Computed values

optB88-vdW//rev-vdW-DF2 gives the reaction CH2NH* → CHNH* + H* on Si-terminated ZrSi2(021) (axes c < a < b) (remark: the same calculation in rev-vdW-DF2 missed its lab check) an activation barrier relative to the adsorbed reactant of 0.98 eV and an E$_{a}$,app (from the gas-phase reactant) of -0.93 eV.